HSE06 + spin-orbit coupling gives Sb for Si in plane 2 (site 1, with 4 Si as neighbours) at a contact of amorphous Co0.50Si0.50 on Si, sample 4 an E_seg (bulk → site) of -0.73 eV and an electron SBH shift of -0.190 eV.
PET-MAD (a learned potential) gives the Cu Σ17(410) GB (form II) an interfacial energy of the grain boundary of 1.217 J/m^2 and a GB expansion e_GB of 0.255 angstrom.
the mean of r2SCAN and BEEF-vdW predicts that oxygen on W(110), after 300 L of O2 at 600 K has an incremental adsorption energy per atom for the last O atoms of -3.38 eV and a ⟨E_ads(O)⟩ of -3.85 eV.
HSE06 predicts that Pt hopping along Si⁴⁺-O-Si⁴⁺ in amorphous SiO2, model F (across 16: Si-O-Si 126°) has a defect formation energy E_form, taking the atom in crystalline silicon as the reference of 3.95 eV, a net energy change on hopping of -0.750 eV and a migration barrier E_m of 0.24 eV.
HSE06 + spin-orbit coupling gives a substitutional carbon impurity at the a-Ti0.62(Si,Ge)0.38-on-Si0.5Ge0.5 contact (sample 1, atomic plane 2, Si site 1, first shell of 2 Ge and 2 Si) an E_seg (bulk → site) of -0.08 eV and an electron SBH shift of -0.008 eV.
r2SCAN (CP2K, relaxed) gives a single B hop via Si⁰-Si²⁺-O (q = +1, Si(001)/SiO2 interface, model A, entry no. 12, r(Si-Si) = 2.33 Å, θ(Si-O-Si) = 138°) a net energy change on hopping of -0.420 eV.
the mean of r2SCAN and BEEF-vdW gives the oxygen adlayer formed by exposing Ru(0001) to 1000 langmuirs of O2 at 250 K an incremental adsorption energy per atom for the last O atoms of -1.43 eV and a ⟨E_ads(O)⟩ of -2.29 eV.
r2SCAN (VASP, on a learned potential's structure, cutoff ev: 600, mesh: 3) predicts that Si hopping along Si⁰-Si²⁺-O at a Si(001)/SiO2 interface, model A (entry 32: Si-Si 2.36 Å, Si-O-Si 142°) has a net energy change on hopping of 0.09 eV.
a tunnelling model on HSE06 + spin-orbit coupling predicts that a substitutional arsenic impurity at the a-Ti0.50(Si,Ge)0.50-on-Si0.5Ge0.5 contact (sample 7, atomic plane 3, Si site 1, first shell of 3 Ge and 1 Si) has a log10(ρc [Ω·cm²]) of -9.45.
HSE06 (VASP) predicts that O2/Rh(111) (strain ε = -2%, θ_O = 3/4 ML) has an O2 dissociation barrier of 1.31 eV, an O2 dissociative adsorption energy E_ads of -0.27 eV and a φ of the starting surface before O2 is added of 7.03 eV.
LDA (Quantum ESPRESSO, on a learned potential's structure, mesh ang: 45) gives a Σ13 coincidence site lattice boundary on the (510) plane in molybdenum an interfacial energy of the grain boundary of 1.931 J/m^2.
r2SCAN (VASP, free layers: 2, k points: 12, layers: 4) gives oxygen on a monolayer of Ni on Cu on Ni(111) at +4.8% strain an O chemisorption energy at 1/4 ML of -3.06 eV and a perpendicular O vibrational frequency at 1/4 ML of 469 cm⁻¹.